Computed values

Task: estimate the LAK ΔSCF on r²SCAN geometries result for the O atom (of those within 4 Å) whose 1s level changes most at interstitial H (charge -1) in amorphous GaZnO_x (Ga/Zn = 2/1) (remark: not checked against measurements; a learned potential made the glass; some sites include a lasting rearrangement of the glass; most sites probably have a lower form).
Answer: 1-sigma scatter of the oxygen 1s core-electron binding energy shift (ΔCEBE) across 32 sites 0.44 eV

Q: What does HSE06 ΔSCF on r²SCAN geometries give for a hydroxyl's O at an O vacancy holding two H (charge +2) in amorphous InGaZnO4 (cooled at 3 K/ps) (remark: a learned potential made the glass; some sites include a lasting rearrangement of the glass)?
A: The 1-sigma scatter of the oxygen 1s core-electron binding energy shift (ΔCEBE) across 8 sites is 0.47 eV.